r²SCAN+rVV10 run on Pm-3n Nb3Te(111) on a P-3m1 HfSe2(0001) substrate finished: minimum distance across the interface d_min = 2.63 Å, interface dipole Δ = -1.42 eV
r²SCAN+rVV10 run on Pm-3m LuMg(110) on Fm-3m Rb2O(111) finished: minimum distance across the interface d_min = 3.79 Å, interface dipole Δ = 2.26 eV